With r2SCAN, we obtain for pyrochlore-type indium pyrosilicate a B/G ratio of 2.41, a speed of longitudinal sound waves of 8.05 km s⁻¹, a transverse sound velocity of 4.16 km s⁻¹, an average sound velocity of 4.66 km s⁻¹, a T_Debye of 654 K and a minimum lattice thermal conductivity of 2.0 W/mK.

With r2SCAN, we obtain for Au3Ge2 (space group #63) an absorptive part of the interband relative permittivity at 3 eV of 9.9 and an absorptive part of the interband relative permittivity at 5 eV of 5.3.

Calculations on CsAgScTe3 (space group P21/m) with r2SCAN+rVV10 yield a ΔHf of -1.00 eV per atom.

With r2SCAN, we obtain for Ti4NbSiSb2 (space group #140) a C_abs/V of a small sphere in water (400–700 nm) of 15 μm²/μm³ and a C_abs/V of a small sphere in water (700–1350 nm) of 5.5 μm²/μm³.

Calculations on Mg2AlSi2 (space group #127) with r2SCAN yield an unscreened Drude ħω_p of 6.01 eV, a minimum Drude plasma frequency over polarization directions of 5.69 eV, a lowest plasmon energy of 1.80 eV, an energy width of the transparent range above the plasmon of 0.00 eV, a solar absorptance of an opaque sample of 36 % and a T_vis of a 10 nm film of 10 %.

Calculations on CaZnIn3 (space group #107) with r2SCAN yield a reflectivity at 450 nm of 73 %, a reflectivity at 550 nm of 62 %, a reflectivity at 633 nm of 62 % and a reflectivity at 650 nm of 63 %.

Calculations on Na2CaPbO4 (space group P2/m) with r2SCAN yield a calculated min. direct gap of 1.65 eV and a calculated band gap in the presence of spin-orbit coupling of 1.62 eV.

With r2SCAN, we obtain for Al2SiO5 (space group #6) an energy separation between the two highest valence bands of 0.09 eV.

Calculations on Ca2BiAs (space group #123) with r2SCAN+rVV10 yield a Bi 6s orbital occupancy per atom of 1.9, a centre of gravity of the occupied Bi 6s states with respect to the Fermi energy of -10.87 eV, a Bi 6p orbital occupancy per atom of 4.1, a centre of gravity of the occupied Bi 6p states with respect to the Fermi energy of -2.42 eV, an As 4s orbital occupancy per atom of 1.8 and a centre of gravity of the occupied As 4s states with respect to the Fermi energy of -10.36 eV.

With r2SCAN+rVV10, we obtain for C10H18P2Pb (space group #15) an average QTAIM charge of Pb of 0.73 e, an average QTAIM charge of C of -0.28 e, an average QTAIM charge of P of 1.01 e and an average QTAIM charge of H of 0.00 e.

Calculations on Sr3Pd4As4 (space group #47) with r2SCAN yield a C_abs/V of a small sphere in water (400–700 nm) of 19 μm²/μm³ and a C_abs/V of a small sphere in water (700–1350 nm) of 11 μm²/μm³.

With r2SCAN+rVV10, we obtain for Cu2Se (space group C2/m) a real permittivity ε′ at 633 nm of 6.8 and a dielectric loss factor ε″ at 633 nm wavelength of 15.